low quartz (silicon(IV) oxide), As–C defect pair (As_{Si}–C_{O}), charge 0, spin 1/2, about C1 symmetry, nucleus: O with 1 C at 1.35 Å and 1 Si at 1.64 Å, 1.35 Å from the atom with the most spin
functional: DD-PBE0 on HSE06 geometries
isotropic ¹⁷O hyperfine coupling a: -28.0 MHz
axial ¹⁷O hyperfine coupling b (A∥ = a + 2b): -19.2 MHz
quadrupole coupling eQVzz/h of ¹⁷O: -9.96 MHz
net spin on the atom (in its Voronoi cell): 0.104 electrons

bixbyite diindium trioxide in No. 206, Cu-for-In substitution, charge 0, spin 1, on the In site with 6 O at a mean 2.18 Å, about S6 symmetry, nucleus: O with 1 Cu at 2.06 Å and 3 In at 2.16 to 2.22 Å, 2.06 Å from the atom with the most spin, mean of 6 alike
functional: DD-PBE0 on HSE06 geometries
isotropic ¹⁷O hyperfine coupling a: -23.4 MHz
axial ¹⁷O hyperfine coupling b (A∥ = a + 2b): -13.0 MHz
quadrupole coupling eQVzz/h of ¹⁷O: -3.04 MHz
net spin on the atom (in its Voronoi cell): 0.151 electrons

ferroelectric orthorhombic hafnium(IV) oxide, C-for-O substitution, charge +3, spin 1/2, on the O site with 4 Hf at a mean 2.18 Å, about C1 symmetry, nucleus: O with 1 C at 1.39 Å and 3 Hf at 2.18 to 2.32 Å, 1.39 Å from the atom with the most spin
functional: hybrid DFT (HSE06)
remark: the electron may be partly the host's own
isotropic ¹⁷O hyperfine coupling a: -11.8 MHz
axial ¹⁷O hyperfine coupling b (A∥ = a + 2b): -14.6 MHz
quadrupole coupling eQVzz/h of ¹⁷O: -6.73 MHz
field-gradient asymmetry η: 0.31
net spin on the atom (in its Voronoi cell): 0.086 electrons
net s spin on the atom (in its PAW sphere): 0.002 electrons

anatase (titanium(IV) oxide), N–H defect pair (N_{O}–H_{i}), charge +1, spin 1/2, about Cs symmetry, nucleus: O with 3 Ti at 1.94 to 1.96 Å, 2.9 Å from the atom with the most spin, mean of 2 alike
functional: DD-PBE0 on HSE06 geometries
remark: this charge is never the stable one
isotropic ¹⁷O hyperfine coupling a: -5.19 MHz
axial ¹⁷O hyperfine coupling b (A∥ = a + 2b): -5.04 MHz
quadrupole coupling eQVzz/h of ¹⁷O: -1.24 MHz
net spin on the atom (in its Voronoi cell): 0.029 electrons

Si2N2O in Cmc21, Zn on Si's site, charge 0, spin 1, about C1 symmetry, nucleus: O with 2 Si at 1.61 to 1.63 Å, 2.66 Å from the atom with the most spin
functional: hybrid DFT (HSE06)
isotropic ¹⁷O hyperfine coupling a: -6.33 MHz
axial ¹⁷O hyperfine coupling b (A∥ = a + 2b): -2.12 MHz
quadrupole coupling eQVzz/h of ¹⁷O: -5.14 MHz
field-gradient asymmetry η: 0.22
net spin on the atom (in its Voronoi cell): 0.022 electrons
net s spin on the atom (in its PAW sphere): 0.002 electrons

monoclinic zirconium(IV) oxide in No. 14, La-for-Zr substitution, charge +2, spin 3/2, about C1 symmetry, nucleus: O with 3 Zr at 2.16 to 2.30 Å and 1 O at 2.39 Å, with the most spin
functional: PBEsol on HSE06 geometries
remark: a lower, rearranged state exists
isotropic ¹⁷O hyperfine coupling a: -6.49 MHz
axial ¹⁷O hyperfine coupling b (A∥ = a + 2b): -25.7 MHz
quadrupole coupling eQVzz/h of ¹⁷O: -8.35 MHz
net spin on the atom (in its Voronoi cell): 0.531 electrons

hafnium zirconate in No. 7, H–H defect pair (H_{i}–H_{i}), polar orthorhombic phase, Hf and Zr in alternate (001) planes, charge -1, spin 1/2, about C1 symmetry, nucleus: O with 1 H at 2.13 Å, 2 Hf at 2.13 to 2.20 Å and 2 Zr at 2.13 to 2.33 Å, 4.6 Å from the atom with the most spin
functional: r2SCAN on HSE06 geometries
remark: this charge is never the stable one; in a test radical the isotropic part was over 25% off the all-electron value
isotropic ¹⁷O hyperfine coupling a: -18.6 MHz
axial ¹⁷O hyperfine coupling b (A∥ = a + 2b): -5.65 MHz

HfSiO4 in I41/amd, vacancy of Hf, charge -1, spin 1/2, about C1 symmetry, nucleus: O with 1 Si at 1.69 Å and 1 Hf at 2.36 Å, with the most spin
functional: PBEsol on HSE06 geometries
remark: this charge is never the stable one
isotropic ¹⁷O hyperfine coupling a: -17.9 MHz
axial ¹⁷O hyperfine coupling b (A∥ = a + 2b): -89.1 MHz
quadrupole coupling eQVzz/h of ¹⁷O: -9.12 MHz
net spin on the atom (in its Voronoi cell): 0.610 electrons

α-aluminum(III) oxide, O self-interstitial, charge +2, spin 1, about C1 symmetry, nucleus: O with 4 Al at 1.91 to 2.18 Å and 1 O at 2.11 Å, 2.11 Å from the atom with the most spin
functional: DD-PBE0 on HSE06 geometries
remark: a lower, rearranged state exists; the ground state is unsure
isotropic ¹⁷O hyperfine coupling a: -29.3 MHz
axial ¹⁷O hyperfine coupling b (A∥ = a + 2b): -55.9 MHz
quadrupole coupling eQVzz/h of ¹⁷O: -10.9 MHz
net spin on the atom (in its Voronoi cell): 0.686 electrons

argutite (germanium(IV) oxide), N–vacancy defect pair (N_{O}–v_{O}), charge +2, spin 1/2, about C2v symmetry, nucleus: O with 3 Ge at 1.76 to 1.90 Å, 2.99 Å from the atom with the most spin, mean of 2 alike
functional: DD-PBE0 on HSE06 geometries
isotropic ¹⁷O hyperfine coupling a: 0.96 MHz
axial ¹⁷O hyperfine coupling b (A∥ = a + 2b): -0.14 MHz
quadrupole coupling eQVzz/h of ¹⁷O: 7.76 MHz
net spin on the atom (in its Voronoi cell): -0.002 electrons

β-gallium sesquioxide, interstitial N, charge +2, spin 1/2, about C1 symmetry, nucleus: O with 1 N at 1.35 Å and 2 Ga at 2.00 to 2.21 Å, 1.35 Å from the atom with the most spin
functional: DD-PBE0 on HSE06 geometries
isotropic ¹⁷O hyperfine coupling a: -21.1 MHz
axial ¹⁷O hyperfine coupling b (A∥ = a + 2b): -26.1 MHz
quadrupole coupling eQVzz/h of ¹⁷O: -12.2 MHz
net spin on the atom (in its Voronoi cell): 0.137 electrons

InGaZnO4 in P2/m, Cr on Ga's site, Ga and Zn ordered in rows, charge +1, spin 1, about Cs symmetry, nucleus: O with 1 Cr at 1.90 Å and 3 In at 2.23 to 2.27 Å, 1.9 Å from the atom with the most spin
functional: hybrid DFT (HSE06)
isotropic ¹⁷O hyperfine coupling a: 2.37 MHz
axial ¹⁷O hyperfine coupling b (A∥ = a + 2b): 2.22 MHz
quadrupole coupling eQVzz/h of ¹⁷O: -2.03 MHz
field-gradient asymmetry η: 0.08
net spin on the atom (in its Voronoi cell): 0.022 electrons
net s spin on the atom (in its PAW sphere): -0.001 electrons